DFT results

Q: What does PBEsol give for orthorhombic ScAlN2 (Pna2_1) (-2.25% (100) biaxial strain)?
A: The lowest optical phonon at the zone centre (negative if imaginary) is 123.7 cm⁻¹, the mean electronic relative permittivity is 6.035 and the long-wavelength refractive index (mean over directions) is 2.457.

Q: What does PBE give for wurtzite SiGe ([11-20] axis strained uniaxially by -4.5%)?
A: The lowest optical phonon at the zone centre (negative if imaginary) is 70.06 cm⁻¹.

Q: What does PET-OMat-S (machine-learned potential) give for rhombohedral Co3PdSi4 (R3)?
A: The lowest optical phonon at the zone centre (negative if imaginary) is 129.0 cm⁻¹.

Q: What does r²SCAN give for rhombohedral Tl3SbS3 (R3m) (uniaxially strained by +2.25% along [11-20], zero transverse strain)?
A: The lowest optical phonon at the zone centre (negative if imaginary) is 28.17 cm⁻¹, the mean electronic relative permittivity is 7.970 and the long-wavelength refractive index (mean over directions) is 2.823.

Task: estimate the PET-OMAD-S (machine-learned potential) result for InLiO (P4/mmm) (+3% biaxial strain in the (110) plane).
Answer: lowest optical phonon at the zone centre (negative if imaginary) 135.5 cm⁻¹

Task: estimate the LDA result for cubic nickel disilicide (Fm-3m).
Answer: lowest optical phonon at the zone centre (negative if imaginary) 315.6 cm⁻¹

Q: What does CHGNet 0.3.0 (machine-learned potential) give for a two-dimensional crystal of stannous iodide?
A: The lowest optical phonon at the zone centre (negative if imaginary) is 15.78 cm⁻¹.

Task: estimate the PET-MAD-S 1.6 (machine-learned potential) result for tetragonal LiInTa2N4 (I-4m2).
Answer: lowest optical phonon at the zone centre (negative if imaginary) 103.1 cm⁻¹